Simulation summary

At the HSE06+BSE level, scheelite-type YVO<sub>4</sub> [#88] ((100) plane strained biaxially by -3%, remaining dimensions unchanged) shows a ground-state direct-exciton binding energy of 0.886 eV, a first bright exciton energy E<sub>X</sub> of 3.806 eV and a n<sub>BSE</sub>(589 nm) of 2.300. Experimentally, unstrained YVO4 (zircon type, I41/amd) has a refractive index of 1.98 (at 589 nm, synthetic).
At the PBEsol level, CdZnPbO4 [Imma] (remark: without LO-TO splitting) shows a top zone-centre optical mode of 536 cm-1.